{"formula": "orthorhombic Al₂W", "sg": "Cmcm", "case": "at p = 1.5 GPa", "xc": "r2SCAN+rVV10+SOC", "density of states within about 0.2 eV of the Fermi level [states/eV per atom]": 0.244}
{"formula": "cubic Cu₄InMg", "sg": "F4̄3m", "xc": "r²SCAN", "density of states within about 0.2 eV of the Fermi level [states/eV per atom]": 0.439, "Drude plasma energy (mean over directions) [eV]": 6.913, "resistivity times mean free path, ρλ (mean over directions) [10⁻¹⁶ Ω m²]": 8.593}
{"formula": "ScZnIn2", "sg": "P4/mmm", "xc": "HSE06", "density of states within about 0.2 eV of the Fermi level [states/eV per atom]": 0.260, "mean Fermi velocity [10⁵ m/s]": 9.503, "shear modulus (Hill average) [GPa]": 46.44, "Young's modulus (Hill average) [GPa]": 114.5, "elastic constant C11 [GPa]": 128.0, "elastic constant C12 [GPa]": 44.43}
{"formula": "trigonal AlW₂HfN₄", "sg": "P3m1", "xc": "r²SCAN", "density of states within about 0.2 eV of the Fermi level [states/eV per atom]": 0.547}
{"formula": "monoclinic CoRhRu₂", "sg": "P2/m", "case": "fixed Ru₂RhPt cell", "xc": "r²SCAN", "density of states within about 0.2 eV of the Fermi level [states/eV per atom]": 1.135, "mean Fermi velocity [10⁵ m/s]": 3.793, "spin polarisation near the Fermi level [%]": -6.73, "largest spin moment on one atom [μB]": 2.252, "Drude plasma energy (mean over directions) [eV]": 6.871, "resistivity times mean free path, ρλ (mean over directions) [10⁻¹⁶ Ω m²]": 5.746}
{"formula": "tetragonal CuLaBaO₄", "sg": "I4mm", "xc": "LAK", "density of states within about 0.2 eV of the Fermi level [states/eV per atom]": 0.268}
{"formula": "hexagonal NbZrAs₂", "sg": "P6̄m2", "xc": "r²SCAN", "density of states within about 0.2 eV of the Fermi level [states/eV per atom]": 0.512}
{"formula": "rhombohedral ZnCuBa₂", "sg": "R3m", "xc": "optB88-vdW", "density of states within about 0.2 eV of the Fermi level [states/eV per atom]": 0.863, "mean Fermi velocity [10⁵ m/s]": 3.820}
{"formula": "tetragonal Nb₃W₄", "sg": "I4/mmm", "xc": "HSE06", "density of states within about 0.2 eV of the Fermi level [states/eV per atom]": 0.508}
{"formula": "Zr2Ta2CoIrSi4", "sg": "C222", "xc": "BLYP", "density of states within about 0.2 eV of the Fermi level [states/eV per atom]": 0.901, "spin polarisation near the Fermi level [%]": -7.41, "largest spin moment on one atom [μB]": 0.835}
{"formula": "orthorhombic MgAgPdPt", "sg": "Pmmm", "xc": "vdW-DF2", "density of states within about 0.2 eV of the Fermi level [states/eV per atom]": 0.398, "mean Fermi velocity [10⁵ m/s]": 6.703}
{"formula": "tetragonal Al₃Ta₂", "sg": "P4/m", "xc": "optB88-vdW", "density of states within about 0.2 eV of the Fermi level [states/eV per atom]": 0.463}
{"formula": "tetragonal ordered W₀.₅Mo₀.₅Ru", "sg": "P4/mmm", "xc": "r²SCAN", "density of states within about 0.2 eV of the Fermi level [states/eV per atom]": 0.984, "mean Fermi velocity [10⁵ m/s]": 5.386, "Drude plasma energy (mean over directions) [eV]": 8.696, "Drude plasma energy (in the basal plane) [eV]": 9.152, "Drude plasma energy (along c) [eV]": 7.703, "resistivity times mean free path, ρλ (mean over directions) [10⁻¹⁶ Ω m²]": 4.565}
{"formula": "orthorhombic PdNb₅", "sg": "Cmmm", "xc": "PBEsol", "density of states within about 0.2 eV of the Fermi level [states/eV per atom]": 0.846, "shear modulus (Hill average) [GPa]": 67.97, "Young's modulus (Hill average) [GPa]": 182.5, "Poisson's ratio (Hill average)": 0.342, "longitudinal speed of sound in a polycrystal [km/s]": 5.520, "transverse speed of sound in a polycrystal [km/s]": 2.702}
{"formula": "PtZnAg2", "sg": "P4mm", "case": "on the lattice of PtAuAg2", "xc": "r2SCAN+SOC", "density of states within about 0.2 eV of the Fermi level [states/eV per atom]": 0.283, "mean Fermi velocity [10⁵ m/s]": 10.18}
{"formula": "tetragonal Ru₅TiSi₄", "sg": "P4/mmm", "xc": "r2SCAN+D3(BJ)-ATM", "density of states within about 0.2 eV of the Fermi level [states/eV per atom]": 0.267}